## a free-standing (001) film of 5 cation layers cut from tetragonal (P42/nmc) Hf0.5Zr0.5O2, indexed on a 3.6 × 3.6 × 5.2 Å cell, Hf and Zr in alternate planes, bare
r2SCAN+rVV10 results
remark: not checked against measurements; the k-mesh can miss a band edge
ionisation energy (mean of both faces): 7.62 eV
electron affinity (mean of both faces): 3.54 eV
calculated band gap (counting any surface states): 4.07 eV

## slab model of the monoclinic ZrO2 (011) surface (P21/c, free-standing, 4 cation layers), before adsorption
r2SCAN+rVV10 results
remark: the same calculation in HSE06 missed its lab check; the k-mesh can miss a band edge
ionisation energy (from the bulk band edge, mean of both faces): 6.32 eV

## antipolar Pbca HfO2 (010) slab in vacuum (6 cation layers), orientation referred to a 10.0 Å × 5.2 Å × 5.0 Å cell, in-plane strain εxx = εyy = +1.5%, uncovered faces
one-shot HSE06 on r2SCAN+rVV10 orbitals and geometries results
remark: this method missed its lab check; the k-mesh can miss a band edge
ionisation energy (from the bulk band edge, mean of both faces): 9.32 eV